[DFT (r2SCAN)] lanthanum niobium nitride (La3Nb2N6) in I4/mmm, No. 139, (101) surface plane, outermost layer NbN, subsurface N: average surface stress (f_xx + f_yy)/2 (positive in tension) = 2.3 N/m
[DFT (r2SCAN)] zinc-blende SnGe, (110) surface plane, outermost layer SnGe, subsurface SnGe: average surface stress (f_xx + f_yy)/2 (positive in tension) = 0.5 N/m
[DFT (r2SCAN)] Ti-Ni-Pd compound Ti4NiPd in P4/mmm, No. 123, (101) surface plane, outermost layer 2 Ti, subsurface NiPd: average surface stress (f_xx + f_yy)/2 (positive in tension) = 2.7 N/m
[r2SCAN+rVV10] Y5Sb4S in I4/m, No. 87, (110) surface plane, outermost layer YSb, subsurface Sb: average surface stress (f_xx + f_yy)/2 (positive in tension) = 1.2 N/m
[DFT (r2SCAN)] La4IrO7 in C2/m, (30-2) surface, ending in 2 O (out of La2IrO7) over La, La2IrO5 (out of La2IrO7) and La: average surface stress (f_xx + f_yy)/2 (positive in tension) = 0.9 N/m
[r2SCAN+rVV10] cesium tin selenide (CsSnSe3) in P-1, No. 2, (11-1) surface plane, outermost layer Se, subsurface Se and SnSe: average surface stress (f_xx + f_yy)/2 (positive in tension) = 0.3 N/m
[r2SCAN+rVV10] potassium cadmium arsenide (KCd4As3) in R-3m, No. 166, (10-11) surface plane, outermost layer a half-occupied layer of K, subsurface Cd: average surface stress (f_xx + f_yy)/2 (positive in tension) = 0.0 N/m
[DFT (r2SCAN)] PrV2Al20 in Fd-3m, (110) surface, ending in 1.5 Al (out of 5 Al) over half a plane of VAl, 2 Al, 3.5 Al (out of 5 Al) and PrVAl5: average surface stress (f_xx + f_yy)/2 (positive in tension) = 1.8 N/m
[DFT (r2SCAN)] vanadium manganese iron silicide (VMnFeSi) in F-43m, No. 216, (110) surface plane, outermost layer VMnFeSi, subsurface VMnFeSi: average surface stress (f_xx + f_yy)/2 (positive in tension) = 3.5 N/m
[DFT (r2SCAN)] Li2BaSi in Pmmn, (010) surface, ending in Li over BaSi: average surface stress (f_xx + f_yy)/2 (positive in tension) = 0.9 N/m
[DFT (r2SCAN)] lanthanum tin oxide (La3SnO2) in I4/mmm, No. 139, (001) surface plane, outermost layer a half-occupied layer of La, subsurface O: average surface stress (f_xx + f_yy)/2 (positive in tension) = 1.2 N/m
[DFT (r2SCAN)] ytterbium copper germanide (Yb3Cu4Ge4) in Immm, No. 71, (121) surface plane, outermost layer Cu, subsurface Ge: average surface stress (f_xx + f_yy)/2 (positive in tension) = 0.4 N/m